Calculated properties

r2SCAN+rVV10 run on ordered K₁.₅Li₀.₅TlI₃ (space group No. 12) finished: ΔE_hull = 35 meV per atom, cohesive energy = 2.77 eV per atom, D_calc = 4.47 g/cc, formation enthalpy with spin-orbit coupling = -1.244 eV per atom
DFT-r2SCAN run on Zr₂NiAu₃Al₂ (space group No. 156) finished: cell volume per atom = 17.5 Å^3/atom
DFT-r2SCAN run on BiGaTeO₆ (space group No. 149) finished: me* in the ab plane = 0.50 m₀, conduction-band effective mass along c = 0.70 m₀
DFT-r2SCAN run on ZrNiPd (space group No. 12) finished: cell volume per atom = 15.8 Å^3/atom
DFT-r2SCAN run on Ba₂Pt₃AgSi₄ (space group No. 115) finished: dNN(Pt–Si) = 2.51 Å, dNN(Ag–Si) = 2.58 Å, dNN(Ba–Si) = 3.34 Å
DFT-r2SCAN run on WPt₄ (space group No. 87) finished: Pt–Pt nearest-neighbor distance = 2.74 Å, dNN(W–Pt) = 2.75 Å
DFT-r2SCAN run on Ti₃Mn₂Ga₃ (space group No. 189) finished: ε1 at 633 nm = -2.6, imaginary permittivity ε″ at 633 nm = 22
DFT-r2SCAN run on CaNiRuB2 (space group I-4m2) finished: density of states at the Fermi level = 0.14 per eV per atom
DFT-r2SCAN run on PtZn₇ (space group No. 225) finished: elastic stiffness constant C11 = 155 GPa, elastic stiffness constant C12 = 105 GPa, elastic stiffness constant C44 = 53.9 GPa
r2SCAN+rVV10 run on PbCl2-type BaBrCl (space group No. 62) finished: cell volume per atom = 32.3 Å^3/atom
DFT-r2SCAN run on Ti₂Ni₂AlSb (space group No. 122) finished: average Bader charge of Ti = 1.38 e, average Bader charge of Ni = -1.89 e, average Bader charge of Al = 1.48 e, average Bader charge of Sb = -0.47 e
DFT-r2SCAN run on LiFePuO₆ (space group No. 102) finished: conduction-band effective mass = 27.00 m₀
DFT-r2SCAN run on Ba₂Zn₃Al₄Sn (space group No. 115) finished: average Bader charge of Ba = 1.16 e, average Bader charge of Zn = -0.90 e, average Bader charge of Al = 0.41 e, average Bader charge of Sn = -1.27 e
DFT-r2SCAN run on Mg₂NiIn₂ (space group No. 141) finished: avg. Bader vol. (Mg) = 7.5 Å3, avg. Bader vol. (Ni) = 22.2 Å3, avg. Bader vol. (In) = 32.4 Å3
r2SCAN+rVV10 run on Ba₂IrPdN (space group No. 123) finished: ε1 at 633 nm = 3.1, imaginary permittivity ε″ at 633 nm = 14
DFT-r2SCAN run on LaZn₄ (space group No. 139) finished: bare plasma frequency ωpl = 5.08 eV, √⟨v_F²⟩ = 5.30 ×10⁵ m/s, ρ0λ product = 11.1 ×10⁻¹⁶ Ω m², lowest free-carrier plasma energy = 4.59 eV, Drude plasma energy (maximum over directions) = 5.31 eV, ρλ product along the best axis = 10.1 ×10⁻¹⁶ Ω m²
DFT-r2SCAN run on La₃Ir₃Ga (space group No. 63) finished: modulus of rigidity (G) = 18.4 GPa, Young's modulus E = 52.0 GPa, Poisson's ratio (μ) = 0.42, D_calc = 11 g/cc, B = 102 GPa, universal elastic anisotropy (AU) = 0.90
r2SCAN+rVV10 run on LiPbSmCl₆ (space group No. 163) finished: avg. Bader vol. (Li) = 3.7 Å3, avg. Bader vol. (Pb) = 24.3 Å3, avg. Bader vol. (Sm) = 17.2 Å3, avg. Bader vol. (Cl) = 32.8 Å3
DFT-r2SCAN run on MoRu₃ (space group No. 44) finished: color coordinate L* = 86, redness (a*) = 0.00, color parameter b* = -1, C*ab = 1
DFT-r2SCAN run on SrCoPH (space group No. 129) finished: ε1 at 633 nm = 1.6, imaginary permittivity ε″ at 633 nm = 8.5
r2SCAN+U run on CdCr₂(P₂O₇)₂ (space group No. 2) finished: effective density of states for holes at T = 300 K = 1.2e+20 cm⁻³, energy separation to the next valence band of the same spin = 0.13 eV, energy offset to the valence-band maximum of the other spin channel = 1.07 eV
DFT-r2SCAN run on TiPdAl₂ (space group No. 123) finished: density of states at the Fermi level = 0.50 per eV per atom
DFT-r2SCAN run on Mg₄Pt₇Si₆ (space group No. 229) finished: ε1 at 633 nm = 8.5, imaginary permittivity ε″ at 633 nm = 28
r2SCAN+rVV10 run on C₂H₄N₆O₄ (space group No. 2) finished: avg. Bader vol. (C) = 7.2 Å3, avg. Bader vol. (H) = 2.8 Å3, avg. Bader vol. (O) = 15.7 Å3, avg. Bader vol. (N) = 11.3 Å3